Formula	Symmetry	Method	Remark	Result
orthorhombic YNiTiS5	Pnnm	r2SCAN+rVV10	-	largest atomic moment 0.53 μB; magnetisation 0.00 T; size of the spin polarisation at Fermi level 0.00 %; lead of parallel spins over the best other order -40 meV per magnetic atom
orthorhombic CuB2O4	Pbam	r2SCAN+U+rVV10	-	largest atomic moment 0.74 μB; magnetisation 0.00 T; lead of parallel spins over the best other order -4 meV per magnetic atom
monoclinic NiV2O6	P21/c	r2SCAN+U	the magnetic order is undecided	largest atomic moment 1.67 μB; magnetisation 0.25 T; lead of parallel spins over the best other order 0.0 meV per magnetic atom
monoclinic YFeScCrN4	Cm	r2SCAN	-	largest atomic moment 3.29 μB; magnetisation 0.00 T; lead of parallel spins over the best other order -139.6 meV per magnetic atom